Computed values

crystal  symmetry  system  functional  remark  result
KSbN$_2$O$_8$  R$\bar{3}$, no. 148  biaxial ε$_∥$ = +1.5%, (0001) plane  DFT (PBE)  -  ΔE vs. the undeformed cell 1.909 meV/atom; mean in-plane stress σ$_∥$ (positive = tensile) 1.735 GPa
zinc-blende Si$_{0.5}$Ge$_{0.5}$  -  +1.6% (110) biaxial strain, out-of-plane dimension fixed  PET-MAD-S 1.6 (machine-learned potential)  -  ΔE vs. the undeformed cell 6.273 meV/atom; mean in-plane stress σ$_∥$ (positive = tensile) 2.858 GPa
SiO$_2$  Cmce, no. 64  uniaxial [010] strain of +1%  DFT (PBEsol)  -  ΔE vs. the undeformed cell 0.213 meV/atom; uniaxial stress σ (positive in tension) 0.442 GPa
RuNiGa$_2$  P4/mmm, no. 123  +4.5% shear, axes [100] and [001]  PET-OMat-S (machine-learned potential)  -  ΔE vs. the undeformed cell 5.780 meV/atom; shear stress τ 3.101 GPa
δ-WN  P$\bar{6}$m2, no. 187  biaxial ε$_∥$ = -0.5%, (11$\bar{2}$0) plane  CHGNet 0.3.0 (machine-learned potential)  -  ΔE vs. the undeformed cell 0.644 meV/atom; mean in-plane stress σ$_∥$ (positive = tensile) -1.550 GPa
2H-WSe$_2$  P6$_3$/mmc, no. 194  -4.5% (0001) biaxial strain, out-of-plane dimension fixed  PBE+D3(BJ)  -  ΔE vs. the undeformed cell 67.15 meV/atom; mean in-plane stress σ$_∥$ (positive = tensile) -13.22 GPa
Cu$_7$Al  R$\bar{3}$m, no. 166  biaxial ε$_∥$ = -1.6%, (11$\bar{2}$0) plane  PET-MAD-S 1.6 (machine-learned potential)  -  ΔE vs. the undeformed cell 4.906 meV/atom; mean in-plane stress σ$_∥$ (positive = tensile) -4.084 GPa
SnS  -  freestanding sheet, +0.8% uniaxial strain along the shortest lattice vector  DFT (PBEsol)  -  ΔE vs. the undeformed cell 0.234 meV/atom; in-plane uniaxial stress (+ tensile, − compressive) 0.231 N/m
ordered Si$_{0.5}$Ge$_{0.25}$Sn$_{0.25}$  R3m, no. 160  biaxial ε$_∥$ = -1.5%, (10$\bar{1}$0) plane  PET-MAD-S 1.6 (machine-learned potential)  -  ΔE vs. the undeformed cell 4.225 meV/atom; mean in-plane stress σ$_∥$ (positive = tensile) -1.992 GPa
Cu$_3$AsSe$_4$  I$\bar{4}$2m, no. 121  biaxial ε$_∥$ = +1.5%, (100) plane  PET-OMAD-S (machine-learned potential)  -  ΔE vs. the undeformed cell 1.919 meV/atom; mean in-plane stress σ$_∥$ (positive = tensile) 0.991 GPa
MnFePd$_3$Ni$_3$  Amm2, no. 38  +3% (001) biaxial strain, out-of-plane dimension fixed  PET-OMat-S (machine-learned potential)  -  ΔE vs. the undeformed cell 23.94 meV/atom; mean in-plane stress σ$_∥$ (positive = tensile) 9.061 GPa
ordered Ge$_{0.625}$Si$_{0.375}$  Cm, no. 8  biaxial ε$_∥$ = +1%, (001) plane  Tersoff (force field)  -  ΔE vs. the undeformed cell 2.327 meV/atom; mean in-plane stress σ$_∥$ (positive = tensile) 1.704 GPa
B2 PtAl  -  biaxial ε$_∥$ = +0.75%, (001) plane  MEAM (force field)  -  ΔE vs. the undeformed cell 0.752 meV/atom; mean in-plane stress σ$_∥$ (positive = tensile) 1.074 GPa
TiAl$_3$C$_3$  P6$_3$/mmc, no. 194  biaxial ε$_∥$ = -2%, (0001) plane  DFT (PBE)  -  ΔE vs. the undeformed cell 13.20 meV/atom; mean in-plane stress σ$_∥$ (positive = tensile) -9.866 GPa
ZrW3Si4  Pmm2  +0.5% uniaxial strain along [010]  PET-OMAD-S (machine-learned potential)  -  ΔE vs. the undeformed cell 0.355 meV/atom; uniaxial stress σ (positive in tension) 0.784 GPa
R-Nb2O5  C2/m  +2% biaxial strain in the (001) plane, other dimensions held  DFT (PBE)  doubtful  ΔE vs. the undeformed cell 13.86 meV/atom